Calculated properties

At the r2SCAN+D3(BJ)-ATM+SOC level, Zr₁₃Re₂Te₁₂ (space group Cm) (well-separated dopants) (remark: doubtful: it includes the strain energy of another functional's geometry) shows a pair interaction energy (negative = attractive) of 1.102 eV.
At the SCAN+rVV10 level, Al₄GaB₇P₁₂ (space group Cm) (two solute atoms near each other) (remark: doubtful: it includes the strain energy of another functional's geometry) shows a pair interaction energy (negative = attractive) of -0.444 eV.
According to DFT-LDA, Mg4MnNi7 (space group P2/m) (far pair) (remark: doubtful: it includes the strain energy of another functional's geometry) has a pair interaction energy (negative = attractive) of 0.004 eV.
At the PET-OMAD-S (machine-learned potential) level, Ti₁₅Te₁₀Br₂ (space group P1̄) (well-separated dopants) shows a pair interaction energy (negative = attractive) of -0.009 eV.